Simulation summary

Crystal	Theory	Remark	Log10 of the forward rate constant in s⁻¹ (200 °C)	Log10 of the forward rate constant in s⁻¹ (300 °C)	Log10 of the forward rate constant in s⁻¹ (400 °C)	Log10 of the backward rate constant in s⁻¹ (300 °C, per site at unit coverages)	Log10 of the reaction probability per collision from the gas (300 °C)
the reaction HCl* → Cl* + H* on Mo/N-terminated β-Mo2N(001)	harmonic transition-state theory on rev-vdW-DF2	this method missed its lab check on barriers	11.6	11.6	11.6	-5.2	0.0